DFT results

| Compound | Space group | System | Theory | Result |
|---|---|---|---|---|
| HfOHN | Pnma | - | r²SCAN+D4 | ρ 8.35 g cm⁻³ |
| CrTe2 (chromium telluride) | Fd-3m | - | PBE | E(lowest non-FM order) − E(FM) 11.3 meV per magnetic atom |
| Mo4Ni3Ga2 intermetallic | I4/mmm | - | PBE | mean atomic volume 14 Å³ per atom |
| K2CoMnS4 (potassium cobalt manganese sulfide) | I-4 | - | r2SCAN | net magnetization 0.0 μB per atom |
| K2NaMoF6 (potassium sodium molybdenum fluoride) | I4/m | - | PBE | calculated lowest direct bandgap 2.32 eV |
| VSb (vanadium antimonide) | Pnma | - | PBEsol | net magnetization 0.0 μB per atom |
| Co2TiTa2Te4 (cobalt titanium tantalum telluride) | P-3m1 | - | r²SCAN+rVV10, harmonic | lowest zone-centre optical mode frequency calculated with r2SCAN (negative if imaginary) 17 cm-1; r2SCAN wavenumber of the highest optical mode at Γ excluding the non-analytical term 299 cm-1; lowest r2SCAN phonon frequency at zone-boundary points q = G/2 (negative if imaginary) 9 cm-1; largest imaginary phonon frequency (r2SCAN, given as negative, 0 if none) 0 cm-1; highest frequency in the r²SCAN phonon dispersion 301 cm-1; phonon DOS centroid (r2SCAN) 156 cm-1 |
| TlF (thallium fluoride) | P6_3/m | - | r2SCAN | clamped-ion permittivity ε∞ computed with the r2SCAN functional 3.94 |
| KBaOsO4 | I4mm | - | r2SCAN | calculated E_gap 0.8 eV |
| Al2FeBO6 | Pmn2_1 | - | r²SCAN+U | formation enthalpy -2.7 eV atom⁻¹ |
| Li5Mg2Rh2As3 | P3m1 | - | PBE | ρ 4.84 g cm⁻³; formation energy ΔEcp relative to the most competing phases 132 meV per atom; cohesive energy 3.15 eV atom⁻¹; density of states at the Fermi level 0.29 per eV per atom |
| Be2B3 (beryllium boride) | R-3m | - | PBE | formation enthalpy 0.0 eV atom⁻¹ |
| ScFe2Si2 | Pbcm | species: O2 SiO2 | r2SCAN | energy released on O2 uptake 10.55 eV per molecule; O2 uptake by weight in the first reaction step 11.3 %; energy given off on taking up solid SiO2 1.78 eV per formula unit of SiO₂; SiO2 uptake by weight in the first reaction step 21.2 % |
| Li7Si2O6(AsO4) | Cm | - | r2SCAN | net magnetization 0.0 μB per atom |
| Mn3Ni12Rh8B6 (manganese nickel rhodium boride) | Fm-3m | - | r2SCAN | ρ 9.25 g cm⁻³; formation energy ΔEcp relative to the most competing phases 24 meV per atom; cohesive energy 5.32 eV atom⁻¹; density of states at the Fermi level 0.91 per eV per atom |
| MnBiS2Cl | Pnma | - | r2SCAN | ρ 5.33 g cm⁻³; formation energy ΔEcp relative to the most competing phases -19 meV per atom; cohesive energy 3.49 eV atom⁻¹ |